gas-phase reaction GeH3(OtBu) → GeH3(OH) + Me2C=CH2 | transition-state theory on ωB97M-V//PBE0-D3(BJ) (remark: not checked against measurements) | log10[k∞(200 °C)/s⁻¹] -13.0 | log10[k∞(300 °C)/s⁻¹] -8.3 | log10[k∞(400 °C)/s⁻¹] -5.0
gas-phase reaction W(NEt2)6 → WH(NEt2)5 + EtN=CHMe | transition-state theory on ωB97M-V//PBE0-D3(BJ) (remark: not checked against measurements) | log10[k∞(200 °C)/s⁻¹] -13.9 | log10[k∞(300 °C)/s⁻¹] -9.1 | log10[k∞(400 °C)/s⁻¹] -5.7
gas-phase reaction TiCp(NMe2)3 → TiCpH(NMe2)2 + MeN=CH2 | transition-state theory on ωB97M(2)//PBE0-D3(BJ) (remark: not checked against measurements) | log10[k∞(200 °C)/s⁻¹] -11.5 | log10[k∞(300 °C)/s⁻¹] -7.3 | log10[k∞(400 °C)/s⁻¹] -4.4
gas-phase reaction TiH(OiPr)3 → Ti(OiPr)2 + iPrOH | transition-state theory on r2SCAN-D4//PBE0-D3(BJ) (remark: not checked against measurements; the saddle lies below the separated products; the program warned about an electronic state; the products need a change of spin) | log10[k∞(200 °C)/s⁻¹] -14.2 | log10[k∞(300 °C)/s⁻¹] -9.4 | log10[k∞(400 °C)/s⁻¹] -6.0
gas-phase reaction Si(nPr)F3 → SiHF3 + propene | transition-state theory on ωB97M-V//PBE0-D3(BJ) (remark: not checked against measurements) | log10[k∞(200 °C)/s⁻¹] -23.2 | log10[k∞(300 °C)/s⁻¹] -16.8 | log10[k∞(400 °C)/s⁻¹] -12.3
gas-phase reaction Ge(NMe2)4 → GeH(NMe2)3 + MeN=CH2 | transition-state theory on PBE0-D3(BJ) (remark: not checked against measurements) | log10[k∞(200 °C)/s⁻¹] -19.4 | log10[k∞(300 °C)/s⁻¹] -13.5 | log10[k∞(400 °C)/s⁻¹] -9.4
gas-phase reaction GaCl2(NHMe) → GaHCl2 + HN=CH2 | transition-state theory on ωB97M-V//PBE0-D3(BJ) (remark: not checked against measurements) | log10[k∞(200 °C)/s⁻¹] -8.0 | log10[k∞(300 °C)/s⁻¹] -4.3 | log10[k∞(400 °C)/s⁻¹] -1.8
gas-phase reaction Hf(tBu)Cl3 → HfHCl3 + Me2C=CH2 | transition-state theory on r2SCAN-D4//PBE0-D3(BJ) (remark: not checked against measurements) | log10[k∞(200 °C)/s⁻¹] -0.8 | log10[k∞(300 °C)/s⁻¹] 1.7 | log10[k∞(400 °C)/s⁻¹] 3.5
gas-phase reaction AsH2(SH) → AsH + H2S | transition-state theory on r2SCAN-D4//PBE0-D3(BJ) (remark: not checked against measurements; the products need a change of spin) | log10[k∞(200 °C)/s⁻¹] -8.2 | log10[k∞(300 °C)/s⁻¹] -4.4 | log10[k∞(400 °C)/s⁻¹] -1.7
the gas-phase reaction GaMe2(OiPr) → GaMe2(OH) + propene | transition-state theory on CCSD(T)//PBE0-D3(BJ) (remark: not checked against measurements) | log10[k∞(200 °C)/s⁻¹] -15.7 | log10[k∞(300 °C)/s⁻¹] -10.5 | log10[k∞(400 °C)/s⁻¹] -6.9
gas-phase reaction ZnH(OtBu) → ZnH(OH) + Me2C=CH2 | transition-state theory on ωB97M-V//PBE0-D3(BJ) (remark: not checked against measurements) | log10[k∞(200 °C)/s⁻¹] -14.1 | log10[k∞(300 °C)/s⁻¹] -9.1 | log10[k∞(400 °C)/s⁻¹] -5.7
gas-phase reaction Al(NEtMe)3 → Al(NHMe)(NEtMe)2 + C2H4 | transition-state theory on PBE0-D3(BJ) (remark: not checked against measurements) | log10[k∞(200 °C)/s⁻¹] -17.4 | log10[k∞(300 °C)/s⁻¹] -12.0 | log10[k∞(400 °C)/s⁻¹] -8.2
gas-phase reaction SiH3(NHiPr) → SiH3(NH2) + propene | transition-state theory on PBE0-D3(BJ) (remark: not checked against measurements) | log10[k∞(200 °C)/s⁻¹] -19.0 | log10[k∞(300 °C)/s⁻¹] -13.4 | log10[k∞(400 °C)/s⁻¹] -9.4
gas-phase reaction BiH2(NEtMe) → BiH + HNEtMe | transition-state theory on ωB97M-V//PBE0-D3(BJ) (remark: not checked against measurements; the products need a change of spin) | log10[k∞(200 °C)/s⁻¹] -2.4 | log10[k∞(300 °C)/s⁻¹] 0.3 | log10[k∞(400 °C)/s⁻¹] 2.3
gas-phase reaction Zr(OMe)3(OiPr) → ZrH(OMe)3 + Me2CO | transition-state theory on PBE0-D3(BJ)//ωB97M-V (remark: not checked against measurements; the saddle lies below the separated products) | log10[k∞(200 °C)/s⁻¹] -8.0 | log10[k∞(300 °C)/s⁻¹] -4.3 | log10[k∞(400 °C)/s⁻¹] -1.6
gas-phase reaction In(nPr)Cl2 → InHCl2 + propene | transition-state theory on ωB97M(2)//PBE0-D3(BJ) (remark: not checked against measurements) | log10[k∞(200 °C)/s⁻¹] -8.6 | log10[k∞(300 °C)/s⁻¹] -4.8 | log10[k∞(400 °C)/s⁻¹] -2.1
gas-phase reaction SnMe3(O2CH) → SnHMe3 + CO2 | transition-state theory on ωB97M-V//PBE0-D3(BJ) (remark: not checked against measurements) | log10[k∞(200 °C)/s⁻¹] -5.9 | log10[k∞(300 °C)/s⁻¹] -2.5 | log10[k∞(400 °C)/s⁻¹] -0.2
gas-phase reaction Cu(NEtMe) → Cu(NHMe) + C2H4 | transition-state theory on CCSD(T)//PBE0-D3(BJ) (remark: not checked against measurements) | log10[k∞(200 °C)/s⁻¹] -11.5 | log10[k∞(300 °C)/s⁻¹] -7.2 | log10[k∞(400 °C)/s⁻¹] -4.1
gas-phase reaction InH2(SH) → InH + H2S | transition-state theory on ωB97M(2)//PBE0-D3(BJ) (remark: not checked against measurements) | log10[k∞(200 °C)/s⁻¹] -9.4 | log10[k∞(300 °C)/s⁻¹] -5.4 | log10[k∞(400 °C)/s⁻¹] -2.5
gas-phase reaction AlH2(OSiMe3) → AlH + SiMe3(OH) | transition-state theory on PBE0-D3(BJ) (remark: not checked against measurements) | log10[k∞(200 °C)/s⁻¹] -20.0 | log10[k∞(300 °C)/s⁻¹] -14.2 | log10[k∞(400 °C)/s⁻¹] -10.1
gas-phase reaction HfCl3(OiPr) → HfCl3(OH) + propene | transition-state theory on ωB97M-V//PBE0-D3(BJ) (remark: not checked against measurements) | log10[k∞(200 °C)/s⁻¹] -12.6 | log10[k∞(300 °C)/s⁻¹] -8.0 | log10[k∞(400 °C)/s⁻¹] -4.8
gas-phase reaction SnMe3(NHMe) → SnHMe3 + HN=CH2 | transition-state theory on CCSD(T)//PBE0-D3(BJ) (remark: not checked against measurements) | log10[k∞(200 °C)/s⁻¹] -16.3 | log10[k∞(300 °C)/s⁻¹] -11.2 | log10[k∞(400 °C)/s⁻¹] -7.6
gas-phase reaction Ta(iBu)F4 → TaHF4 + Me2C=CH2 | transition-state theory on PBE0-D3(BJ) (remark: not checked against measurements; the saddle lies below the separated products) | log10[k∞(200 °C)/s⁻¹] -0.8 | log10[k∞(300 °C)/s⁻¹] 1.6 | log10[k∞(400 °C)/s⁻¹] 3.2
gas-phase reaction BH2(tBu) → BH3 + Me2C=CH2 | transition-state theory on CCSD(T)//PBE0-D3(BJ) (remark: not checked against measurements; the saddle lies below the separated products) | log10[k∞(200 °C)/s⁻¹] 3.5 | log10[k∞(300 °C)/s⁻¹] 5.0 | log10[k∞(400 °C)/s⁻¹] 6.1